Simulation summary

At the r2SCAN level, Ag3GaS3 in P21/c shows a V_zz(Ga) of 4.29 ×10²¹ V/m², an EFG asymmetry parameter η at the Ga site of 0.94, a magnitude of C_Q(Ga) of 17.7 MHz and a highest NQR transition frequency for Ga of 10.1 MHz.